compound; symmetry; system; method; result; observed
In2Te; Cmcm; +1% biaxial strain in the (100) plane; r²SCAN; "length of lattice vector a 4.370 Å; unit-cell parameter b 13.27 Å; c 6.438 Å; crystallographic density Dx 6.354 g/cc; mean nearest-neighbor separation 3.075 Å; smallest first-neighbour distance of tellurium 3.059 Å"; unstrained In2Te (phase not stated): density 6.47 g/cm³
RbLiTl2BrCl3; Pm; -; HSE; calculated direct band gap 4.374 eV; -